r2SCAN + SOC gives monoclinic SrP4 (P21/c, No. 14) a spin splitting of the valence band of 0.00 meV, a valence-band linear Rashba/Dresselhaus spin-splitting coefficient of 0.00 eV Å, a conduction-band spin splitting of 0.00 meV and a conduction-band spin-splitting constant α of 0.00 eV Å. r2SCAN + SOC predicts that tetragonal Mg(BC4N4)2·2H2O (I-42d, No. 122) has a spin splitting of the valence band of 0.00 meV and a conduction-band spin splitting of 0.00 meV. r2SCAN + SOC predicts that monoclinic CaGeO4H2 (Cc, No. 9) has a spin splitting of the valence band of 3 meV and a conduction-band spin splitting of 0.00 meV. r2SCAN + SOC predicts that cubic UPtRb2O6 (Fm-3m, No. 225) has a spin splitting of the valence band of 0.00 meV, a valence-band linear Rashba/Dresselhaus spin-splitting coefficient of 0.00 eV Å, a conduction-band spin splitting of 0.00 meV and a conduction-band spin-splitting constant α of 0.00 eV Å. r2SCAN + SOC predicts that monoclinic BeAgCl3 (P21/c, No. 14) has a spin splitting of the valence band of 0.00 meV, a valence-band linear Rashba/Dresselhaus spin-splitting coefficient of 0.00 eV Å, a conduction-band spin splitting of 0.00 meV and a conduction-band spin-splitting constant α of 0.00 eV Å. r2SCAN + SOC gives tetragonal LuFr3F6 (I4/m, No. 87) a spin splitting of the valence band of 0.00 meV, a valence-band linear Rashba/Dresselhaus spin-splitting coefficient of 0.00 eV Å, a conduction-band spin splitting of 0.00 meV and a conduction-band spin-splitting constant α of 0.00 eV Å. r2SCAN + SOC gives rhombohedral LiSbS2 (R-3, No. 148) a spin splitting of the valence band of 0.00 meV, a valence-band linear Rashba/Dresselhaus spin-splitting coefficient of 0.00 eV Å, a conduction-band spin splitting of 0.00 meV and a conduction-band spin-splitting constant α of 0.00 eV Å. r2SCAN + SOC predicts that trigonal V2CsAsO8 (P-3, No. 147) has a spin splitting of the valence band of 0.00 meV, a valence-band linear Rashba/Dresselhaus spin-splitting coefficient of 0.00 eV Å, a conduction-band spin splitting of 0.00 meV and a conduction-band spin-splitting constant α of 0.00 eV Å. r2SCAN + SOC predicts that monoclinic TlBSe3 (Cc, No. 9) has a spin splitting of the valence band of 0.00 meV and a conduction-band spin splitting of 33 meV. r2SCAN + SOC gives monoclinic TiTlCsSe3 (C2/m, No. 12) a spin splitting of the valence band of 0.00 meV, a valence-band linear Rashba/Dresselhaus spin-splitting coefficient of 0.00 eV Å, a conduction-band spin splitting of 0.00 meV and a conduction-band spin-splitting constant α of 0.00 eV Å. r2SCAN + SOC predicts that monoclinic MgLiBrCl2 (P21/m, No. 11) has a spin splitting of the valence band of 0.00 meV, a valence-band linear Rashba/Dresselhaus spin-splitting coefficient of 0.00 eV Å, a conduction-band spin splitting of 0.00 meV and a conduction-band spin-splitting constant α of 0.00 eV Å. r2SCAN + SOC predicts that triclinic C13H15N5O2S (P-1, No. 2) has a spin splitting of the valence band of 0.00 meV, a valence-band linear Rashba/Dresselhaus spin-splitting coefficient of 0.00 eV Å, a conduction-band spin splitting of 0.00 meV and a conduction-band spin-splitting constant α of 0.00 eV Å. r2SCAN + SOC predicts that tetragonal Cr2AcNaO8 (I-4m2, No. 119) has a spin splitting of the valence band of 0.00 meV and a conduction-band spin splitting of 0.00 meV. r2SCAN + SOC predicts that RbRhS2 (R-3m) has a spin splitting of the valence band of 0.00 meV, a valence-band linear Rashba/Dresselhaus spin-splitting coefficient of 0.00 eV Å, a conduction-band spin splitting of 0.00 meV and a conduction-band spin-splitting constant α of 0.00 eV Å. r2SCAN + SOC gives BaMg2F6 (P4/mmm) a spin splitting of the valence band of 0.00 meV, a valence-band linear Rashba/Dresselhaus spin-splitting coefficient of 0.00 eV Å, a conduction-band spin splitting of 0.00 meV and a conduction-band spin-splitting constant α of 0.00 eV Å. r2SCAN + SOC gives orthorhombic GaPbTlS3 (Cmcm, No. 63) a spin splitting of the valence band of 0.00 meV, a valence-band linear Rashba/Dresselhaus spin-splitting coefficient of 0.00 eV Å, a conduction-band spin splitting of 0.00 meV and a conduction-band spin-splitting constant α of 0.00 eV Å. r2SCAN + SOC predicts that Ca2GeS4 (P21) has a spin splitting of the valence band of 4 meV, a valence-band linear Rashba/Dresselhaus spin-splitting coefficient of 0.08 eV Å and a conduction-band spin splitting of 0.00 meV. r2SCAN + SOC gives trigonal AlPbAtO6 (P312, No. 149) a spin splitting of the valence band of 5 meV, a conduction-band spin splitting of 2 meV and a conduction-band spin-splitting constant α of 0.10 eV Å. r2SCAN + SOC predicts that monoclinic HfAg2F6 (C2/c, No. 15) has a spin splitting of the valence band of 0.00 meV, a valence-band linear Rashba/Dresselhaus spin-splitting coefficient of 0.00 eV Å, a conduction-band spin splitting of 0.00 meV and a conduction-band spin-splitting constant α of 0.00 eV Å. r2SCAN + SOC predicts that BaPbBr2F2 (P4mm) has a spin splitting of the valence band of 130 meV, a conduction-band spin splitting of 18 meV and a conduction-band spin-splitting constant α of 0.31 eV Å. r2SCAN + SOC predicts that monoclinic Sn2Mg2NaK3 (Pm, No. 6) has a spin splitting of the valence band of 0.00 meV and a conduction-band spin splitting of 10 meV. r2SCAN + SOC gives monoclinic CdBa2Br6 (P21/c, No. 14) a spin splitting of the valence band of 0.00 meV, a valence-band linear Rashba/Dresselhaus spin-splitting coefficient of 0.00 eV Å, a conduction-band spin splitting of 0.00 meV and a conduction-band spin-splitting constant α of 0.00 eV Å. r2SCAN + SOC gives CuScSe2 (Pnma) a spin splitting of the valence band of 0.00 meV, a valence-band linear Rashba/Dresselhaus spin-splitting coefficient of 0.00 eV Å, a conduction-band spin splitting of 0.00 meV and a conduction-band spin-splitting constant α of 0.00 eV Å. r2SCAN + SOC predicts that orthorhombic BiSrO2Cl (Cmcm, No. 63) has a spin splitting of the valence band of 0.00 meV, a valence-band linear Rashba/Dresselhaus spin-splitting coefficient of 0.00 eV Å, a conduction-band spin splitting of 0.00 meV and a conduction-band spin-splitting constant α of 0.00 eV Å. r2SCAN + SOC predicts that rhombohedral Zr5Sc2O13 (R3, No. 146) has a spin splitting of the valence band of 0.00 meV and a conduction-band spin splitting of 0.00 meV. r2SCAN + SOC gives Sr3(BH4)3(BO3) (Cmc21) a spin splitting of the valence band of 0.00 meV and a conduction-band spin splitting of 0.00 meV. r2SCAN + SOC gives orthorhombic Rb2B2P2S9 (Pmn21, No. 31) a spin splitting of the valence band of 0.00 meV, a valence-band linear Rashba/Dresselhaus spin-splitting coefficient of 0.12 eV Å and a conduction-band spin splitting of 0.00 meV. r2SCAN + SOC gives double perovskite ScAgCs2Br6 a spin splitting of the valence band of 0.00 meV, a valence-band linear Rashba/Dresselhaus spin-splitting coefficient of 0.00 eV Å, a conduction-band spin splitting of 0.00 meV and a conduction-band spin-splitting constant α of 0.00 eV Å. r2SCAN + SOC gives trigonal Zn2CaK3F9 (P-3m1, No. 164) a spin splitting of the valence band of 0.00 meV, a valence-band linear Rashba/Dresselhaus spin-splitting coefficient of 0.00 eV Å, a conduction-band spin splitting of 0.00 meV and a conduction-band spin-splitting constant α of 0.00 eV Å. r2SCAN + SOC predicts that Tl2BaThS4 (P2/m) has a spin splitting of the valence band of 0.00 meV, a valence-band linear Rashba/Dresselhaus spin-splitting coefficient of 0.00 eV Å, a conduction-band spin splitting of 0.00 meV and a conduction-band spin-splitting constant α of 0.00 eV Å. r2SCAN + SOC gives RbBeF3 (P212121) a spin splitting of the valence band of 5 meV and a conduction-band spin splitting of 0.00 meV. r2SCAN + SOC gives monoclinic Zn2Rb2Si8O19 (C2, No. 5) a spin splitting of the valence band of 4 meV and a conduction-band spin splitting of 0.00 meV.